Calculations on a Cd-for-Ga substitution paired with a Cd-for-Ga substitution in GaN (charge +1, spin 3/2, about C1 symmetry, nucleus: Ga with 4 N at 1.94 to 1.95 Å, 3.85 Å from the atom with the most spin, mean of 2 alike) with HSE06 hybrid DFT yield a ⁶⁹Ga quadrupole coupling constant of 9.02 MHz, a quadrupolar asymmetry parameter η$_Q$ of 0.50, a Voronoi atomic spin population ρ of -0.002 electrons, a net s-electron spin within the atom's projector augmented-wave sphere of -0.005 electrons, an integrated p spin density inside the atomic PAW sphere of -0.004 electrons and an integrated d spin density inside the atomic PAW sphere of 0.009 electrons.

Calculations on a F-for-O substitution paired with a Be-for-Ga substitution in monoclinic Ga$_2$O$_3$ (charge +1, spin 1/2, on the Ga site with 4 O at a mean 1.84 Å and the O site with 3 Ga at a mean 1.91 Å, about C1 symmetry, nucleus: Ga with 4 O at 1.82 to 1.87 Å, 3.38 Å from the atom with the most spin) with HSE06 hybrid DFT yield a ⁶⁹Ga quadrupole coupling constant of 21.0 MHz, a quadrupolar asymmetry parameter η$_Q$ of 0.85, a Voronoi atomic spin population ρ of -0.002 electrons, a net s-electron spin within the atom's projector augmented-wave sphere of -0.001 electrons, an integrated p spin density inside the atomic PAW sphere of -0.002 electrons and an integrated d spin density inside the atomic PAW sphere of 0.001 electrons.